Formula & Space group & Case & Functional & Result \\
\hline
HfNi$_{2}$Si & Pmma, No. 51 & - & r²SCAN & volume per atom 13.4 Å3/atom \\
CuCa$_{2}$SrBa & P2/m, No. 10 & K incorporated on the Ba sublattice (K$_{\mathrm{Ba}}$), substitution level 1/6 & PBEsol & cell parameter a 5.800 angstrom; lattice constant b 5.787 angstrom; lattice parameter c 5.975 angstrom; average distance from the impurity site to the 12 nearest atoms 4.146 angstrom; ΔV/V (per-atom volumes) 0.174 % \\